{"compound": "clean AlN(10-10) surface", "system": "Cl atom (bonded to Zr, and to Al of the surface; one of 4 alike) of intact adsorbed ZrCl4, coverage 1.08 per nm²", "method": "HSE06 ΔSCF on r2SCAN+rVV10 geometries", "remark": "not checked against measurements", "Cl 2p3/2 binding energy shift relative to Cl bonded to Zr in gas-phase ZrCl4 [eV]": -1.64}
{"compound": "a single Cu adatom on Mo(100)", "method": "RPBE", "remark": "the same calculation in r2SCAN+rVV10 missed its lab check on metal adatoms", "adsorption energy relative to the free atom (negative = bound) [eV]": -3.197}
{"compound": "β-Si3N4(0001) surface with 6.0 NH2 and 6.0 NH groups per nm²", "system": "etch step (*N)SiF3 + H2O(g) + H2O(g) → *NH + H2O(g) + SiF3(OH)(g) (H2O breaking the last Si-N back bond, with a second H2O as the proton's relay; once the site has reacted with 2 HF; the site also has a dative bond), 1.50 nm² cell", "method": "rev-vdW-DF2//r2SCAN+rVV10", "remark": "not checked against measurements; the reference surface relaxed to a lower form", "total binding energy of the two co-adsorbed molecules before reaction (negative if bound) [eV]": -1.07}
{"compound": "amorphous-phase SiO2", "system": "one CH4 molecule, at one cell's bottleneck, in a ring of 7 Si and 7 O atoms, centred 2.26 Å from the nearest atom of the undisturbed glass, closest contact H to O 2.13 Å", "method": "rev-vdW-DF2 on r2SCAN+rVV10 geometries", "remark": "not checked against measurements; a learned potential made the glass", "overall permeation barrier along the optimal minimum-energy path (MEP) through the glass, referenced to the isolated gas species [eV]": 1.53, "migration barrier from the lowest-energy site to the highest saddle point on the most favorable path through the glass [eV]": 1.73}
{"compound": "InGaZnO4 (amorphous, bare surface)", "system": "surface Zn atom (bonded to 3 O; 1.2 Å below the adsorbate-free surface's top heavy atom) beside intact adsorbed SiMe3(NHSiMe3), coverage 0.86 per nm²", "method": "r2SCAN on r2SCAN+rVV10 geometries", "remark": "one small patch, and a learned potential made the glass; a bond of the surface opens", "ground-state q_Bader(Zn) [e]": 1.26, "Bader charge of Zn with the core hole (hole charge included) [e]": 1.84}
{"compound": "phosphorus at a Σ5 (001) twist grain boundary in face-centered cubic copper", "system": "substituting for Cu, 3.13 solute atoms per nm²", "method": "PBEsol + Landauer transport", "remark": "the same calculation in r2SCAN missed its lab check on pure metals' clean boundaries; the solute changed the boundary's structure; may not be converged", "solute-induced increase in specific grain boundary resistance [fΩ m²]": 0.349, "AR [fΩ m²]": 0.509, "⟨R⟩, average electron reflection probability [%]": 36.1, "Landauer conductance per unit area [×10¹⁵ S/m²]": 0.7088}
{"compound": "the reaction SiHI3* → SiI3* + H* on Si-terminated tetragonal WSi2(112)", "method": "harmonic transition-state theory on optB88-vdW//rev-vdW-DF2", "remark": "the same calculation in rev-vdW-DF2 missed its lab check on barriers; a pose with a barely broken bond is lower; further bonds break past the saddle", "log10(kf/s⁻¹) at 200 °C": 11.2, "log10(kf/s⁻¹) at 300 °C": 11.6, "log10(kf/s⁻¹) at 400 °C": 11.8}
{"compound": "zinc-blende SiGe", "system": "Zn on the Si site (Zn_Si), an ordered alloy, charge -2, atom: Si with 4 Ge at 2.38 to 2.41 Å, 3.9 Å from the defect", "method": "HSE06 ΔSCF on r2SCAN geometries", "remark": "such values missed their lab check; one k-point can split like atoms by about 0.3 eV; the frozen core may make Si's shifts 10 to 20% too large", "Si 2p core-level shift (CLS) referenced to the ideal bulk crystal [eV]": -0.60}
{"compound": "reaction of H3O⁺(aq) with the SiCN model cluster Si(NH2)3-N(CH3)2 that hydrolyzes the Si–N bond", "system": "3 further explicit waters, etchant at 1 mol/L, an alternative to the lowest path found, associative path", "method": "ωB97M-V/C-PCM//B3LYP-D4", "remark": "this method missed its lab check; ωB97M-V's Si-N barriers are far below those from measured etch rates", "activation free energy at 25 °C (largest rise from the reactants or any earlier minimum) [kJ mol⁻¹]": 38.5}
{"compound": "amorphous multicomponent oxide with In, Ga and Zn cations in a mole ratio of 2:2:1", "system": "Zn atom (bonded to 4 O; 2.60 Å from the defect) at interstitial H (charge +1; as a hydroxyl; nearest metals Ga at 2.5 Å, Zn at 2.6 Å, In at 2.8 Å, In at 2.8 Å and In at 3.0 Å)", "method": "DFT (r2SCAN)", "remark": "not checked against measurements; a learned potential made the glass; without the cell's charged background, about 0.2 eV higher per unit of positive charge; with the core hole its sign may differ", "Zn 1s binding energy shift without final-state effects, relative to the Zn average in the defect-free film [eV]": 0.01, "defect-induced initial-state shift in the Zn 1s binding energy of the same atom [eV]": 0.40}
{"compound": "Al-doped polar orthorhombic (Pca2_1) Hf0.5Zr0.5O2 with Al on 6.25% of cation sites, compensating vacancies on 1.56% and uncompensated vacancies on 1.56% of the O sites", "system": "stress-free, one quasi-random Hf15Zr15Al2O62 cell", "method": "hybrid DFT (HSE06)", "remark": "not checked against measurements", "lattice constant a [Å]": 5.240, "b-axis lattice constant [Å]": 5.018, "lattice parameter c [Å]": 5.048}
{"compound": "C54 TiSi2 with Al substituted on Ti sites at the (011) twin boundary", "system": "substituting on the most compressed Ti site, one solute atom per 1.13 nm², with a the shortest axis and c the longest", "method": "DFT (r2SCAN)", "remark": "not checked against measurements", "segregation energy E_seg (zero: solute substituting in bulk TiSi2, negative: bound) [eV]": 0.10}